Simulation summary

amorphous In-Ga-O with In:Ga = 1:2, O atom (bonded to 1 In and 3 Ga; 3.27 Å from the defect) at an O vacancy (charge +2; the missing O was bonded to 1 In and 2 Ga; nearest metals Ga at 1.7 Å, Ga at 1.9 Å, In at 2.2 Å, In at 3.2 Å and Ga at 3.5 Å)
functional: r2SCAN
remark: not checked against measurements; a learned potential made the glass; without the cell's charged background, about 0.2 eV higher per unit of positive charge; with the core hole its sign may differ
initial-state O 1s binding-energy shift (relative to its element's mean in the defect-free film): 0.14 eV
initial-state O 1s binding-energy shift (relative to the same atom without the defect): 0.12 eV

tetragonal (P42/nmc) Hf0.5Zr0.5O2 doped with 6.25 at.% Ge (cation basis), epitaxial constraint: polar phase (001), biaxial strain -3%, orientation of lowest energy for this phase, 1 SQS, Hf15Zr15Ge2O64
functional: r2SCAN+rVV10
remark: the tetragonal cell is distorted, and is tetragonal only on average
mean Bader charge of Ge: 2.52 e
mean Bader charge of Hf: 2.73 e
mean Bader charge of Zr: 2.69 e
mean Bader charge of O: -1.35 e

amorphous Al2O3 surface with an OH density of 7.2 nm⁻², Mo(CO)6 adsorbed on a full inhibitor layer of ethanethiol (bound by EtSH + OH* → C2H5S* + H2O; 4.5 per nm²), less one molecule per cell,, simulation cell cross-section 1.11 nm²
functional: transition-state theory on r2SCAN+rVV10
remark: not checked against measurements; one patch of a glass that a learned potential made; the slab has a lower form; with estimated vibrations
Arrhenius activation energy of molecular desorption (250 °C): 0.57 eV
log10 of the prefactor of molecular desorption in s⁻¹ (250 °C): 16.4
log10 of the rate constant of molecular desorption in s⁻¹ (150 °C): 9.6
log10 of the rate constant of molecular desorption in s⁻¹ (250 °C): 10.9
log10 of the rate constant of molecular desorption in s⁻¹ (350 °C): 11.8

cubic iridium (space group Fm-3m), point defect As(Ir)
functional: LAK + defect scattering theory
remark: spin-orbit coupling would change it
residual resistivity in the dilute limit: 4.81 μΩ cm per at.%

gas-phase dissociative electron attachment e⁻ + SnMe3(tBu) → SnMe2(tBu)⁻ + CH3
functional: r2SCAN-D4//ωB97X-D3(BJ)
remark: not checked against measurements
thermochemical threshold energy at 0 K: 1.05 eV

a free-standing (010) film of 5 cation layers cut from monoclinic (P21/c) Hf0.5Zr0.5O2, Hf and Zr in alternate planes, bare
functional: r2SCAN+rVV10
remark: not checked against measurements; it may have no barrier to the lower form; only metastable
mean bond length of O bound to 2 cations (at the face with the lower vacuum level): 1.97 Å
mean Bader charge of O bound to 2 cations (at the face with the lower vacuum level): -1.22 e
mean bond length of O bound to 3 cations (at the face with the lower vacuum level): 2.18 Å
mean Bader charge of O bound to 3 cations (at the face with the lower vacuum level): -1.37 e

the reaction CH3CH2CH3* → CH3CH2CH2* + H* on Sc/Si-terminated ScSi(010) (axes c < a < b)
functional: optB88-vdW//rev-vdW-DF2
remark: not checked against measurements; the program warned about an electronic state
reaction energy (each species adsorbed separately): -0.05 eV

pristine (100) surface of TiN, reaction MoO2Cl2 → MoO2Cl* + Cl*, simulation cell cross-section 1.16 nm²
functional: r2SCAN+rVV10
remark: this method missed its lab check on barriers
activation barrier (from the adsorbed state): 0.91 eV
transition-state energy (relative to the separated reactants): -3.95 eV

the reaction CH3OH* → CH2OH* + H* on Al/Ir-terminated IrAl(110)
functional: rev-vdW-DF2
C-H distance in the transition state (breaking bond): 1.43 Å
magnitude of the transition state's imaginary frequency (rigid slab): 785 cm-1
net Bader charge on the adsorbate in the transition state: -0.16 e
zero-point correction to the forward barrier: -0.14 eV

an adlayer of NH on Al/Ni-terminated NiAl(110), 0.94 nm² cell
functional: rev-vdW-DF2
remark: not checked against measurements
mean formation energy per adsorbate (1.1 per nm², against NH3(g) and H2(g)): -0.32 eV
mean formation energy per adsorbate (6.4 per nm², against NH3(g) and H2(g)): -0.42 eV
mean formation energy per adsorbate (8.5 per nm², against NH3(g) and H2(g)): -0.44 eV

rearranged OH-bearing amorphous InGaZnO4 surface at an adsorbed HCl coverage of 0.9 nm⁻², 1.16 nm^2 surface supercell
functional: r2SCAN+rVV10
remark: a rebuilt layer, which a real surface needn't reach; from a provisional projection; one patch of a glass that a learned potential made
mean H-O ICOHP (added H bonded to 1 O): -9.15 eV
mean H-O bond order ICOBI (added H bonded to 1 O): 0.71

wurtzite Al0.67Sc0.33N doped with 8.33% B on the cation sites, (0001) film, -2% biaxial strain, one Al28Sc16B4N48 SQS
functional: LDA
remark: the same calculation in r2SCAN+rVV10 missed its lab check
optical permittivity perpendicular to c: 5.54
optical permittivity along c: 5.79

Hf(MeCp)2Me(OMe) adsorbed on bare Ru(0001), coverage 0.63 per nm², reacted: split into HfC13H17O (on Ru) and CH3 (on Ru), 1 Hf-C bond opened
functional: r2SCAN+rVV10
remark: this method missed its lab check; other products may be lower
reactive adsorption energy from the gas (negative if exothermic): -2.90 eV

two-atom system of uncharged N and Fe in free space, minimum-energy electronic state among those found
functional: scalar-relativistic r2SCAN
energy of the next electron configuration found above the lowest (1.3 Å apart): 0.01 eV
energy of the next electron configuration found above the lowest (1.4 Å apart): 0.01 eV

the gas-phase dissociation YO → Y + O
functional: CCSD(T)//ωB97X-D3(BJ)
remark: not checked against measurements; an atom's spin-orbit lowering may be too small
bond dissociation energy at 0 K: 7.15 eV

180° domain wall on the (010) plane of Pca2_1 Hf0.5Zr0.5O2, with the tetragonal pattern reversed and the polar layers in register, which is locally Pbca, cations ordered in planes that alternate along c, at +2% biaxial strain across the polar axis
functional: PBEsol
remark: not checked against measurements
wall energy: 18.3 mJ/m²
barrier for the whole wall to move one step (with oxygen staying in its cation tetrahedron): 586.7 mJ/m²
change in polarization across the wall (with oxygen staying in its cation tetrahedron): 93.8 μC/cm²